Simulation summary

compound & symmetry & system & theory & remark & result \\
\hline
monoclinic CaV₃O₈ & P2₁/m & - & r²SCAN+U & - & calculated least direct gap 0.30 eV \\
rhombohedral ordered CdSe₀.₈S₀.₂ & R3m & temperature: 300 & r2SCAN & - & lattice thermal conductivity in its best direction at 300 K by the Boltzmann equation in r2SCAN 6.82 W/(m K); mean lattice thermal conductivity with one isotope of each element at 300 K by the Boltzmann equation in r2SCAN 6.75 W/(m K); share of the heat-carrying phonons' scattering that is by four-phonon collisions at 300 K by the Boltzmann equation in r2SCAN 39.0 %; free path beyond which half of the heat is carried at 300 K by the Boltzmann equation in r2SCAN 169.1 nm; lattice thermal conductivity along a at 300 K by the Boltzmann equation in r2SCAN 6.52 W/(m K); lattice thermal conductivity along b at 300 K by the Boltzmann equation in r2SCAN 6.52 W/(m K) \\
rhombohedral Sc₂AsSe & R3̄m & - & r2SCAN & - & spin polarisation of the current, negative for the minority spin 0.00 %; lowest plasma frequency of any direction 4.09 eV; highest plasma frequency of any direction 4.65 eV; resistivity times mean free path 15.6 10⁻¹⁶ Ω m²; resistivity times mean free path, along the best axis 14.6 10⁻¹⁶ Ω m²; resistivity times mean free path, along the worst axis 18.1 10⁻¹⁶ Ω m² \\
Ruddlesden-Popper Ba₂SnO₄ & I4/mmm & - & r²SCAN+rVV10 & - & net magnetic moment 0.00 μB per atom \\
wurtz-stannite AgCd₂GaS₄ & - & - & strained cells' stresses (r²SCAN) & - & longitudinal modulus, as AMSET was given it 88 GPa \\
rhombohedral Sc₂AsS & R3̄m & - & r2SCAN & - & shear modulus 66 GPa; Young's modulus 161 GPa \\
monoclinic Sr₂TmTaO₆ & P2₁/c & - & HSE06 & 4f levels left out & calculated least direct gap 5.58 eV \\
MoTeSe & P-3m1 & - & HSE06 & - & calculated least direct gap 1.65 eV; calculated band gap with spin-orbit coupling 0.88 eV \\
orthorhombic Ca₂Zn₅Ge & Cmcm & - & r2SCAN & - & plasma energy in r2SCAN 3.80 eV; resistivity at 300 K of a square wire 8 nm wide in r2SCAN 51.1 μΩ cm; phonon-limited resistivity at 77 K by Ziman's formula in r2SCAN 8.70 μΩ cm; Drude lifetime of the electrons at 300 K in r2SCAN 7.2 fs; rise of the phonon-limited resistivity with temperature at 300 K in r2SCAN 0.352 % per K; ratio of the highest to the lowest resistivity by direction 1.83 \\
wolframite-type MgWO₄ & P2/c & - & Boltzmann equation in r²SCAN & - & share of the lattice thermal conductivity that is tunnelling between modes at 300 K by the Boltzmann equation in r2SCAN 5.00 %; ratio of the best direction's lattice thermal conductivity to the worst's at 300 K by the Boltzmann equation in r2SCAN 1.94; lattice thermal conductivity in its worst direction at 300 K by the Boltzmann equation in r2SCAN 5.31 W/(m K); mean width of the phonons, as a share of their frequency, at 300 K by the Boltzmann equation in r2SCAN 1.60 %; mean lattice thermal conductivity at 300 K by the Boltzmann equation in r2SCAN 7.48 W/(m K); mean lattice thermal conductivity in r2SCAN at 300 K in grains of 20 nm 3.5 W/(m K) \\
monoclinic ordered ZnSnSb₀.₅As₁.₅ & C2 & - & HSE06 & - & calculated least direct gap 0.51 eV \\
monoclinic ordered Sr₀.₂₅Ca₀.₇₅O & C2/m & - & DD-r²SCANH with spin-orbit coupling & - & excess of the least direct gap over the band gap by DD-r2SCANH 0.30 eV \\